Computed values

## the gas-phase dissociative electron attachment e⁻ + TiCpBr2 → TiCpBr⁻ + Br
CCSD(T)//ωB97X-D3(BJ) results
remark: not checked against measurements; some of this molecule's thresholds have a large triples correction; a ground state's spin is unsure
thermochemical threshold energy at 0 K: 3.25 eV

## C dangling bond (backed by three Si, a C adatom over a second-layer C) near the interface of SiO2 on the polar faces of 4H-SiC (model 2), 0.5 Å into the amorphous SiO2 from interface 1, the Si face, (0001), of 4H-SiC against SiO2, total charge 0, reaction: C• + H2 → C-H + H
LC-ωPBE results
remark: one path at one site in one model; the released atom ends up bonded, not free; the same calculation in HSE06 missed its lab check
energy of the initial state relative to the neutral dangling bond alone and H2 in the gas: 0.50 eV
energy of the transition state relative to the neutral dangling bond alone and H2 in the gas: 0.84 eV
energy of the final state relative to the neutral dangling bond alone and H2 in the gas: -2.48 eV

## fluorine-terminated rutile SnO₂(110) at 9.3 F nm⁻², reaction Sn(OCH3)* + F* + CH3OH(g) → Sn(OCH3)2* + HF(g) at a top Sn atom (originally bonded to 5 O and 1 F), 1.29 nm² cell
rev-vdW-DF2//r²SCAN+rVV10 results
remark: not checked against measurements; a state may be metastable; its electronic state is in doubt; sensitive to the slab's thickness
reaction energy of the ligand's uptake: 1.58 eV

## scission of the Si-N bond of SiF₃-NHSiH₃ (a Si3N4 model cluster) by OH⁻ in aqueous solution, 6 further explicit waters, etchant at 1 mol/L, associative path
r²SCAN-D4/SMD//B3LYP-D4 results
remark: this method missed its lab check
Gibbs energy of the third intermediate relative to the separated reactants (adduct, 25 °C): -74.1 kJ/mol
Gibbs energy of the fourth transition state relative to the separated reactants (Si-N breaks, 25 °C): -63.8 kJ/mol
Gibbs energy of the product complex relative to the separated reactants (25 °C): -95.8 kJ/mol

## Al₇BN₈ (No. 8), niobium-on-boron substitution, an ordered alloy
DD-RSH-CAM results
emission width at 300 K (electron capture at charge +2): 0.71 eV

## OH-terminated bixbyite Y₂O₃(111) with a bridging OH density of 3.1 nm⁻², Cl atom (in Cl3Ti; bonded to Ti, and to 2 Y of the surface; one of 2 alike) of the adsorbed product of the step O-H* + TiCl4 → O-TiCl3* + HCl, coverage 0.52 per nm²
HSE06 ΔSCF on r²SCAN+rVV10 geometries results
remark: its lab check passed, but had no case like this; the product may have lower forms
core-level Cl 2p3/2 binding energy (from the vacuum level of the adsorbate-free surface, calibrated to one measured line): 202.71 eV

## aqueous cleavage of the Si-F bond of Si(SiH3)3-F (a cluster model of silicon after a halogen's etch) by HO2⁻ (keeping its O-O bond), 3 further explicit waters, etchant at 1 mol/L, an alternative to the lowest path found, associative path
ωB97M-V/C-PCM//B3LYP-D4 results
remark: this method missed its lab check; rough, as a constrained structure stands in for a saddle
Gibbs energy barrier at 25 °C (largest rise from the reactants or any minimum reached first): 39.3 kJ/mol

## reaction Ru(C6H6)(chd)* → Ru(cyclo[CCHCHCHCHCH])(chd)* + H* on Ru(10-15) precovered with 5.9 O per nm², 1.69 nm² cell, chd: 1,3-cyclohexadiene
harmonic transition-state theory on r²SCAN+rVV10//rev-vdW-DF2 results
remark: the same calculation in rev-vdW-DF2 missed its lab check on clean surfaces' barriers; the layer rearranges into a higher form than its reference, and a lower one may exist; the search may have missed a lower arrangement of the layer; may be too fast, as any rise to the separated fragments isn't counted
log10 of the reaction probability per collision from the gas (300 °C, if the layer doesn't block it): 0.0

## dissociation step *CCO → *CO + *C on the (100) facet of Ir
rev-vdW-DF2 results
remark: not checked against measurements
reaction energy (each species adsorbed separately): -0.96 eV

## clean amorphous InGaZnO₄ surface, C atom (in a molecule with no bond to the surface; bonded to 3 H and Si; C-Si 1.86 Å; one of 3 alike) of intact adsorbed SiMe4, coverage 0.86 per nm²
r²SCAN ΔSCF on r²SCAN+rVV10 geometries results
remark: its lab check passed, but had no case like this; one small patch, and a learned potential made the glass
core-level C 1s binding energy (from the vacuum level of the adsorbate-free surface, calibrated to one measured line): 290.16 eV

## CF2 adsorbed on Pt(111), with a quarter layer of O in fcc hollows (2×2), coverage 0.94 per nm², intact
r²SCAN+rVV10 results
remark: not checked against measurements; at best metastable, as a reacted form is lower in r2SCAN+rVV10; a bond of the surface opens
adsorption energy (negative if bound): -3.39 eV

## gaseous Hf(NMe2)3(OSiH3), name: tris(dimethylamido)(siloxo)hafnium
binary-encounter-Bethe (BEB) theory on G0W0 levels//ωB97X-D3(BJ) results
remark: not checked against measurements
total electron-impact ionization cross section at 10 eV: 0.882 Å²
total electron-impact ionization cross section at 12 eV: 2.33 Å²
total electron-impact ionization cross section at 15 eV: 5.95 Å²
total electron-impact ionization cross section at 20 eV: 14.2 Å²
total electron-impact ionization cross section at 30 eV: 25.8 Å²
total electron-impact ionization cross section at 50 eV: 35.0 Å²

## clean amorphous Al₂O₃ surface, etch step *OH + *OH → *O + H2O(g) (H2O forming from OH and a neighbouring OH; once the site has reacted with 2 HCl), at a site with one O that starts bonded to H at 0.97, Al at 1.85, Al at 1.88 and Al at 2.40 Å, whose 0.97 Å bond breaks, 1.11 nm² cell
transition-state theory on HSE06-D3(BJ)//r²SCAN+rVV10 results
remark: not checked against measurements; one patch of a glass that a learned potential made; the initial surface may have a lower form; the products lie above the transition state
log10 of the rate constant of crossing the barrier in s⁻¹ (25 °C): -11.3
log10 of the rate constant of crossing the barrier in s⁻¹ (250 °C): -0.7
log10 of the rate constant of crossing the barrier in s⁻¹ (600 °C): 4.9

## SH + H on Ge(100)-(2×1), one each per dimer, SH same-side along the row, recoil ejection of GeH from the surface, kick along the outward normal to the group GeH as a whole, which has 3 Ge-Ge bonds to the surface and whose Ge lies 2.34 Å below the highest atom, 1.28 nm² cell at 0 K, one trajectory after a recoil of 7.901 eV
r²SCAN molecular dynamics results
gain in potential energy (at 13.06 fs): 1.04 eV
gain in potential energy (at 23.64 fs): 2.51 eV
gain in potential energy (at 39.04 fs): 4.15 eV
gain in potential energy (at 56.64 fs): 4.80 eV
gain in potential energy (at 77.33 fs): 4.84 eV
gain in potential energy (at 99.96 fs): 5.08 eV

## amorphous In-Ga-Zn-O (In:Ga:Zn = 10:1:1), O atom (bonded to 4 In; 3.41 Å from the defect) (the lower in coupling of 2 such) at an O vacancy (charge +2; the missing O was bonded to 2 In and 1 Zn; nearest metals Zn at 2.2 Å, In at 2.3 Å, In at 2.9 Å, Ga at 3.0 Å and In at 3.6 Å)
HSE06 on r²SCAN geometries results
remark: such values missed their lab check; a learned potential made the glass
quadrupole coupling C_Q of ¹⁷O: 0.90 MHz

## the reaction Si3H8* → SiH3SiH2* + SiH3* on Si-terminated NbSi2(10-12) precovered with 6.5 Br per nm², 1.53 nm² cell
RPBE//rev-vdW-DF2 results
remark: the surface itself rearranges; the layer rearranges into a higher form than its reference, and a lower one may exist; an adsorbed state may be short-lived; only an estimate, as no saddle converged
reverse activation barrier from the separately adsorbed products: 2.87 eV